Computed values

r²SCAN + spin-orbit coupling predicts that mobile holes (h⁺) in SiTe in #8 (remark: The undoped crystal's own electrons and holes change the coefficient by 10 μV/K or more up to 10¹⁸ per cm³ at 600 K and up to 10¹⁹ at 900 K, and the second set's often at heavier doping and lower temperature too. Those values, of which some even have their sign reversed, hang on the gap, and on giving electrons and holes the same relaxation time. r2SCAN usually makes a gap too narrow. HSE06 gives these bands a gap of 0.92 eV) has a Seebeck coefficient at 600 K (doping 1e+18 per cm³) of 508 μV/K, a Seebeck coefficient at 600 K (doping 1e+19 per cm³) of 435 μV/K, a Seebeck coefficient at 600 K (doping 1e+20 per cm³) of 243 μV/K and a Seebeck coefficient at 600 K (doping 1e+21 per cm³) of 88 μV/K. HSE06 + spin-orbit coupling predicts that mobile holes (h⁺) in F6MgSn in #148 (remark: The holes are so heavy that they may hop rather than move in bands, which the calculation assumes) has a Seebeck coefficient at 600 K (doping 1e+18 per cm³) of 908 μV/K, a Seebeck coefficient at 600 K (doping 1e+19 per cm³) of 710 μV/K, a Seebeck coefficient at 600 K (doping 1e+20 per cm³) of 512 μV/K and a Seebeck coefficient at 600 K (doping 1e+21 per cm³) of 313 μV/K.